First-principles data

Task: estimate the r2SCAN result for Ta₃Nb₃CN₅ in Pm, #6.
Answer: density 10.82 g/cm³, mean distance to the nearest neighbour 2.085 Å, lattice constant a 5.217 Å, lattice constant b 2.916 Å, lattice constant c 9.115 Å and β of the conventional cell 90.04 °

Task: estimate the PBE result for an indium atom occupying a lead lattice site (InPb) in nadorite (PbSbO₂Cl) (1 out of 6).
Answer: lattice constant a 5.669 Å, lattice constant b 12.53 Å, lattice constant c 5.504 Å, mean distance from the doped site to its 4 nearest neighbours 2.346 Å and change in volume per atom -0.855 %

Task: estimate the r2SCAN result for a freestanding sheet of GeSb₂Se₄ in R3m, #160 (number of layers: 2) (remark: doubtful).
Answer: work function 5.8 eV

Q: What does optB88-vdW give for a neutral H interstitial in NbMo3S8 in P-6m2 (36-atom cell, from the pure elements) (remark: doubtful: it includes the strain energy of another functional's geometry)?
A: The defect formation energy is 1.4 eV.

Task: estimate the PBE+D3(BJ) result for the neutral sulfur vacancy (VS) (site 1 of 3) in W₂Mo₂S₃Se₅ in Pm, #6 (supercell size: 24 atoms).
Answer: mean outward shift of the defect site's first shell of neighbours -0.048 Å and largest shift of a host atom 0.106 Å

Task: estimate the r2SCAN result for Fe3Ni in Fm-3m.
Answer: bulk modulus 185 GPa

Q: What does PBE give for the (001) surface of diamond cubic Si in Fd-3m (20.5 Å film, hydrogen-capped)?
A: The ionization energy is 4.8 eV.

Q: What does LDA give for the (112̄0) surface plane of ordered Si₀.₅Ge₀.₅ in P3m1, #156 (H-terminated 6.0 Å slab)?
A: The ionization energy is 4.9 eV.

Q: What does r2SCAN give for the neutral cadmium vacancy (VCd) in PbCdSeTe in R3m, #160 (supercell size: 28 atoms)?
A: The mean outward shift of the defect site's first shell of neighbours is 0.126 Å and the largest shift of a host atom is 0.226 Å.

Q: What does PBE give for the (001) surface plane of bcc tantalum (16.4 Å thick film)?
A: The work function is 3.8 eV.
Experimentally, the (001) surface of Ta (Im-3m) has a work function of 4.15 eV (single crystal, (001) face).

Q: What does PBE give for a neutral monovacancy (VPt) in Pt (platinum) (supercell size: 27 atoms)?
A: The mean outward shift of the defect site's first shell of neighbours is -0.063 Å and the largest shift of a host atom is 0.063 Å.

Q: What does PBE+D3(BJ) give for a freestanding sheet of PbO-type iron telluride (number of layers: 2)?
A: The mean distance to the nearest neighbour is 2.555 Å, the height between the outermost atoms is 10.06 Å and the mean spacing of the layers is 6.358 Å.

Q: What does SevenNet-0 (machine-learned potential) give for the (001) surface of LiH in Fm-3m (16.1 Å film)?
A: The surface energy is 0.1 J/m2.

Q: What does r2SCAN give for the (010) surface plane of InAl₂P₃ in Imm2, #44 (5.9 Å thick film) (remark: doubtful: it includes the strain energy of another functional's geometry)?
A: The surface energy is 1.1 J/m2.

Task: estimate the LDA result for Fe₂CoNi in P4/mmm, #123.
Answer: longitudinal speed of sound in a polycrystal 6.348 km/s, transverse speed of sound in a polycrystal 3.568 km/s and elastic Debye temperature 548.1 K

Task: estimate the PBEsol result for TiMoNi₄ in F4̄3m, #216.
Answer: density of states within about 0.4 eV of the Fermi level 1.432 states/eV per atom, spin polarisation near the Fermi level -1.97 % and largest spin moment on one atom 0.554 μB

Task: estimate the LDA result for the (112̄0) surface plane of O3-sodium cobalt oxide in R3̄m, #166 (8.7 Å thick film).
Answer: computed band gap 0.0 eV

Task: estimate the LDA result for anti-Ruddlesden–Popper Ca₄Bi₂O.
Answer: volume 25 Å³/atom

Task: estimate the HSEsol result for a freestanding sheet of BiSbS₃ in C2/m, #12 (number of layers: 2).
Answer: computed band gap 1.3 eV

Task: estimate the PBEsol result for a chlorine atom occupying a boron lattice site (ClB) in MnB₂ (manganese diboride) in P6/mmm, #191 (1 out of 16).
Answer: density of states within about 0.4 eV of the Fermi level 0.427 states/eV per atom, net spin moment of the cell 0.045 μB and largest spin moment on one atom 2.553 μB

Task: estimate the MACE-MPA-0 (machine-learned potential) result for Mg₅ZnO₆ in P31m, #157.
Answer: energy of formation -2.6 eV/atom

Q: What does PBE give for a (001)-oriented film of Na₃PS₄ (sodium thiophosphate) (about 14 Å thick, orientation given in the ordered crystal's axes, with tellurium in place of the outermost sulfur)?
A: The computed band gap is 1.7 eV.

Task: estimate the LDA result for a freestanding sheet of WReS₄ in C2/m, #12 (1-layer slab).
Answer: work function 4.5 eV

Task: estimate the r2SCAN result for the (0001) surface plane of β-molybdenum disilicide in P6₂22, #180 (13.1 Å thick film) (remark: doubtful: it includes the strain energy of another functional's geometry).
Answer: surface energy 2.1 J/m2

Q: What does revTPSS give for a freestanding sheet of ordered InTe₀.₅Se₀.₅ in C2/m, #12 (1-layer slab)?
A: The ionization energy is 5.3 eV.

Task: estimate the RPBE result for ordered Sn₀.₂₅Ge₀.₇₅ in P3m1, #156.
Answer: density of states within about 0.4 eV of the Fermi level 0.095 states/eV per atom

Q: What does WC give for HfNbC2 in Pmmn?
A: The computed band gap is 0.0 eV.

Task: estimate the PET-MAD-S 1.6 (machine-learned potential) result for Sn2S3Te in Imm2.
Answer: energy of formation -0.4 eV/atom

Q: What does RPBE give for the (100) surface plane of stishovite (silica) (10.5 Å thick film)?
A: The surface energy is 0.9 J/m2.
In the lab, SiO2 (phase not stated) shows a mean surface energy of 0.287 J/m².

Q: What does optB88-vdW give for a freestanding sheet of ZnPTe₃ in C2/m, #12 (number of layers: 2)?
A: The electron affinity is 4.7 eV.

Q: What does r2SCAN give for a freestanding sheet of GeBi₂Te₄ in R3m, #160 (1-layer slab) (remark: doubtful)?
A: The electron affinity is 4.1 eV.

Task: estimate the PBE+D3 result for the (110) surface plane of ordered Mg₀.₅Zn₀.₅O in P4/mmm, #123 (8.5 Å thick film) (remark: doubtful: it includes the strain energy of another functional's geometry).
Answer: surface energy 1.1 J/m2